At the DFT-PBEsol level, a periodically ordered alloy containing 1 In_Cu per 16 Cu lattice sites in copper (Fm-3m) (neutral Cu₁₅In cell, space group Im-3m) shows a mean lattice constant a (of the host's cell) of 3.624 Å.
At the r²SCAN on HSE06 geometries level, Ta_Al in w-aluminium nitride (charge -1, spin 3/2, about Cs symmetry, nucleus: N with 3 Al at 1.82 to 1.86 Å and 1 Ta at 2.08 Å, 2.08 Å from the atom with the most spin, mean of 2 alike) (remark: sensitive to the k-mesh; in a test radical the isotropic part was over 25% off the all-electron value) shows an isotropic ¹⁴N hyperfine coupling a of 4.67 MHz and an axial ¹⁴N hyperfine coupling b (A∥ = a + 2b) of -0.97 MHz.
According to DFT-HSE06, the W_Hf–Mg_Hf center in baddeleyite-type hafnium(IV) oxide (charge -1, spin 1/2, about C1 symmetry, nucleus: O with 1 W at 1.93 Å and 2 Hf at 2.13 to 2.17 Å, 1.93 Å from the atom with the most spin) has a principal ¹⁷O hyperfine value (smallest in size) of 6.52 MHz, a principal ¹⁷O hyperfine value (middle in size) of -7.73 MHz, a principal ¹⁷O hyperfine value (largest in size) of 10.8 MHz and a core-polarization part of the isotropic ¹⁷O hyperfine coupling of 1.03 MHz.
At the PBEsol + Kubo-Greenwood level, amorphous Ru24W36N40 (melt-quenched, atoms at rest) (remark: the same calculation in r2SCAN missed its lab check on glasses; a learned potential made the glass) shows a residual resistivity of 225 μΩ cm.
At the HSE06 on r²SCAN geometries level, a Ga atom (bonded to 4 O at 1.80 to 1.97 Å) in amorphous Ga-Zn oxide (Ga:Zn = 5:1) (defect-free, quenched sample 7) (remark: such values missed their lab check; a learned potential made the glass) shows a quadrupole coupling C_Q of ⁷¹Ga of 24.6 MHz.
According to BEEF-vdW on rev-vdW-DF2 geometries, an ordered monolayer of the amine C12H27N (R-NH2 → RNH2*, R = dodecyl) on pristine (10-10) face of GaN (areal density 4.06 nm⁻², 2-molecule supercell) (remark: not checked against measurements; protons moved, so the layer isn't quite the equation's product) has a reaction energy per molecule (from the uncoated surface and the gas, negative if favourable) of -2.28 eV.
At the PBEsol ΔSCF on r²SCAN+rVV10 geometries level, an F atom (bonded to 3 Mg of the surface) of reacted WF6 (split into F5OW (with O from the slab, with no bond to the surface) and F (on Mg)) on MgO(111) (hydroxylated, bridging OH: 13.1 nm⁻²) (at a coverage of 1.09/nm²) (remark: not checked against measurements; other products may be lower) shows a core-level F 1s binding-energy shift (relative to F bonded to W in gaseous WF6) of -5.83 eV.
At the PW6B95-D3(BJ)//ωB97X-D3(BJ) level, SiH₂ClF + HF → SiH₂F₂ + HCl (gas-phase protonolysis) (remark: the same calculation in ωB97M-V missed its lab check on activation energies) shows an activation enthalpy at 298 K (from separated reactants, singlet path) of 87.9 kJ/mol.
According to r²SCAN+rVV10, WCl₅ on θ-TaN(0001) with a full NH layer in place of the next N layer (not dissociated, surface concentration 1.12E14 cm-2) (remark: the program warned about an electronic state; an idealized termination) has a deformation energy of the surface of 0.08 eV, a deformation energy of the adsorbate of 0.23 eV, an interaction energy of the deformed adsorbate and surface of -1.79 eV, a nonlocal dispersion term of the adsorption energy of -0.51 eV, a zero-point energy change on adsorption of 0.00 eV and a highest harmonic wavenumber of the adsorbate of 428 cm-1.
At the DLPNO-CCSD(T)/CBS//B3LYP-D4 plus ωB97M-V/SMD solvation level, the wet-etch step in which F⁻(aq) cleaves the B-O bond of B(OH)₂-OSi(OH)₃ (model cluster for borosilicate glass) (with 1 more explicit water and 1 M etchant, adduct-forming associative path) (remark: this method missed its lab check; with so few waters the separated reactants lie too high, so the etchant seems too reactive) shows a Gibbs energy of the reactant complex relative to the separated reactants (25 °C) of -31.2 kJ/mol, a Gibbs energy of the first transition state relative to the separated reactants (B-F forms, 25 °C) of 4.9 kJ/mol, a Gibbs energy of the intermediate relative to the separated reactants (adduct, 25 °C) of -37.5 kJ/mol, a Gibbs energy of the second transition state relative to the separated reactants (B-O breaks, 25 °C) of 41.3 kJ/mol and a Gibbs energy of the product complex relative to the separated reactants (25 °C) of -32.1 kJ/mol.
According to DFT-r2SCAN, a Ga atom (bonded to 4 O; 3.42 Å from the defect) at an O vacancy holding one H (charge +1; as H on metal; the missing O was bonded to 1 Ga and 3 Zn; nearest metals Zn at 1.7 Å, Zn at 2.0 Å, Ga at 2.1 Å, Zn at 2.9 Å and Ga at 3.4 Å) in amorphous ternary oxide containing gallium and zinc in a mole ratio of 1 to 1 (remark: not checked against measurements; a learned potential made the glass; without the cell's charged background, about 0.2 eV higher per unit of positive charge; with the core hole its sign may differ) has an initial-state Ga 1s binding-energy shift (relative to its element's mean in the defect-free film) of 0.27 eV and an initial-state Ga 1s binding-energy shift (relative to the same atom without the defect) of 0.08 eV.
At the G0W0@ωB97X-D3(BJ)//ωB97X-D3(BJ) level, gaseous SeOCl2 (name: dichlorooxoselenium) shows a binding energy of occupied level 7 (counted from the highest, with levels of like energy grouped) of 15.1 eV, a binding energy of occupied level 8 (counted from the highest, with levels of like energy grouped) of 15.7 eV and a binding energy of occupied level 9 (counted from the highest, with levels of like energy grouped) of 16.0 eV.